{"formula": "Zn₂Cd₂S₃Se", "sg": "Pmm2, #25", "xc": "HSE06", "calculated energy gap [eV]": 2.2}
{"formula": "FeGa2Se4", "sg": "I-42m", "xc": "PBEsol", "DOS within ~0.4 eV of EF [states/eV per atom]": 0.361, "frequency of the highest optical mode at Γ in the computed cell [cm⁻¹]": 270.6, "highest spin magnetic moment among all atomic sites [μB]": 3.079}
{"formula": "GeTe₂", "sg": "P3̄m1, #164", "case": "on the lattice of SiTe2", "xc": "r²SCAN+rVV10", "minimum optical phonon frequency ω_min at the Γ point (imaginary modes negative) [cm⁻¹]": 77.00}
{"formula": "MgCdSn2P2As2", "sg": "P1", "case": "+3% uniaxial strain along [100]", "xc": "PET-OMat-S (machine-learned potential)", "minimum optical phonon frequency ω_min at the Γ point (imaginary modes negative) [cm⁻¹]": 58.57}